At the TASK level, AlO in Imm2 (-3% biaxial strain in the (010) plane, other dimensions held) shows a calculated band gap of 2.55 eV.

At the HSE06 hybrid DFT level, Ga2AlAs2P in Imm2 shows a calculated band gap of 2.09 eV.